DFT results

TM run on Sc2HfIr9 [P4/mmm], neutral N interstitial, 24-atom cell finished: electronic density of states near the Fermi level (within about 0.4 eV) = 0.696 states/eV per atom
HISS run on B1 ScP, Se at the P position, substituted fraction x = 1/27 finished: electronic density of states near the Fermi level (within about 0.4 eV) = 0.075 states/eV per atom
HSEsol run on orthorhombic LaZn2GaGe [Cmme] finished: electronic density of states near the Fermi level (within about 0.4 eV) = 0.170 states/eV per atom
vdW-DF3-opt1 run on tetragonal ZrVCu2Ge4 [P4mm] finished: electronic density of states near the Fermi level (within about 0.4 eV) = 0.360 states/eV per atom
BEEF-vdW run on L10 AuCu [P4/mmm], Co substituting for Au, 1 in 16 finished: electronic density of states near the Fermi level (within about 0.4 eV) = 0.351 states/eV per atom, DOS spin polarization near EF = -22.25 %, total magnetization of the cell = 1.376 μB, maximum local spin moment = 1.531 μB
rev-vdW-DF2 run on monoclinic Hf2ZrSSe3Te2 [Cm] finished: electronic density of states near the Fermi level (within about 0.4 eV) = 0.194 states/eV per atom, ΔH_mix relative to Hf3SSe3Te2 (Cm) and Zr3SSe3Te2 (Cm) = -0.302 meV/atom
r²SCAN run on orthorhombic CsGaP [Immm], Ge at the P position, substituted fraction x = 1/10 finished: electronic density of states near the Fermi level (within about 0.4 eV) = 0.238 states/eV per atom
optB88-vdW run on A15 Cr3Ru finished: electronic density of states near the Fermi level (within about 0.4 eV) = 1.343 states/eV per atom
GGA-PBEsol run on hexagonal Hf9Re4O3 [P63/mmc], neutral interstitial Re, supercell of 32 atoms finished: electronic density of states near the Fermi level (within about 0.4 eV) = 0.613 states/eV per atom
HSE12s run on tetragonal PtAu2Zn [P4mm], Hg at the Zn position, substituted fraction x = 1/8 finished: electronic density of states near the Fermi level (within about 0.4 eV) = 0.246 states/eV per atom
BEEF-vdW run on monoclinic Ca2Pd3RhGe2P2 [C2] finished: electronic density of states near the Fermi level (within about 0.4 eV) = 0.547 states/eV per atom, ΔH_mix relative to CaRh2GeP (I4mm) and CaPd2GeP (I4mm) = 19.82 meV/atom
HSE run on tetragonal V4N3 [I4/mmm], Ti at the vanadium position (5-fold site), substituted fraction x = 1/20 finished: electronic density of states near the Fermi level (within about 0.4 eV) = 0.409 states/eV per atom
GGA-PBEsol run on triclinic ordered Sn0.2Ge0.6Si0.2 [P1], neutral Ge monovacancy (next to 4 Sn), supercell of 30 atoms finished: electronic density of states near the Fermi level (within about 0.4 eV) = 0.224 states/eV per atom
vdW-DF run on BaIr2Ga9 [P6/mmm] finished: electronic density of states near the Fermi level (within about 0.4 eV) = 0.212 states/eV per atom
rMS-RPBEl run on trigonal LiBa3Ta2O9 [P-3m1], neutral Ba monovacancy (site 1 of 2), supercell of 30 atoms finished: electronic density of states near the Fermi level (within about 0.4 eV) = 0.774 states/eV per atom
rev-vdW-DF2 run on ScPd5S [P4/mmm] finished: electronic density of states near the Fermi level (within about 0.4 eV) = 0.428 states/eV per atom
r2SCAN+rVV10 run on cubic CaCu3Ir4O12 [Im-3] (remark: doubtful: the average over energy may be far from the value at the Fermi level itself, and can even change the other way) finished: electronic density of states near the Fermi level (within about 0.4 eV) = 0.641 states/eV per atom
r²SCAN run on rhombohedral Pd3CuSe6 [R3], Fe at the Pd position (site 1 of 3), substituted fraction x = 1/12 finished: electronic density of states near the Fermi level (within about 0.4 eV) = 0.460 states/eV per atom
HSE run on BaPdMnGa [Cm] finished: electronic density of states near the Fermi level (within about 0.4 eV) = 0.383 states/eV per atom, DOS spin polarization near EF = 19.02 %, maximum local spin moment = 4.325 μB
rMS-RPBEl run on cubic MgYNiCu [F-43m] finished: electronic density of states near the Fermi level (within about 0.4 eV) = 0.659 states/eV per atom
GGA-PBEsol run on hexagonal BaRh2In9 [P6/mmm], Hg at the In position (10-fold site), substituted fraction x = 1/18 finished: electronic density of states near the Fermi level (within about 0.4 eV) = 0.281 states/eV per atom
GGA-PBEsol run on CaMgZn2Al2 [P-3m1], neutral Zn vacancy, 36-atom cell finished: electronic density of states near the Fermi level (within about 0.4 eV) = 0.408 states/eV per atom
MS-B86bl run on A15 Cr3Ir, Ta at the Cr position, substituted fraction x = 1/24 finished: electronic density of states near the Fermi level (within about 0.4 eV) = 1.321 states/eV per atom
r²SCAN run on tetragonal Ta2Ge [I4/mcm], neutral Ge monovacancy, supercell of 24 atoms finished: electronic density of states near the Fermi level (within about 0.4 eV) = 0.598 states/eV per atom